DFT results

PET-OMat-S (machine-learned potential) gives B20 CoGe (P213) a lowest optical-branch frequency at the BZ center (negative for an imaginary mode) of 127.7 cm⁻¹.